According to r²SCAN, Gd2Fe17C3 (space group R-3m) has a largest atomic moment of 7.07 μB, a magnetisation of 1.17 T, a size of the spin polarisation at Fermi level of 28 % and a lead of parallel spins over the best other order of -30 meV per magnetic atom.
According to r²SCAN, ScIr2O6 (space group P-31m) has a largest atomic moment of 0.62 μB, a magnetisation of 0.00 T, a size of the spin polarisation at Fermi level of 0.00 % and a lead of parallel spins over the best other order of -15 meV per magnetic atom.
According to r²SCAN, Mn12Ge5 (space group C2/m) has a largest atomic moment of 3.72 μB, a magnetisation of 0.00 T, a size of the spin polarisation at Fermi level of 0.00 % and a lead of parallel spins over the best other order of -82 meV per magnetic atom.
At the r2SCANh level, tetragonal Cd3Sr5 (space group I4/mcm) (remark: the magnetic order is undecided) shows a largest atomic moment of 0.25 μB, a magnetisation of 0.00 T and a lead of parallel spins over the best other order of -11 meV per magnetic atom.